Q: What does HISS give for a C3≡Si• dangling bond near the Al2O3/4H-SiC(0001) interface (0.9 Å into the 4H-SiC from interface 1, the Si face, (0001), of 4H-SiC against Al2O3, total charge +1, reaction: Si-H → bare Si + H in a nearby bond) (remark: one path at one site in one model; the end is hardly a minimum; the same calculation in HSE06 missed its lab check)?
A: The energy of the final state relative to the neutral passivated site alone and a hole at the valence edge of 4H-SiC is 1.89 eV.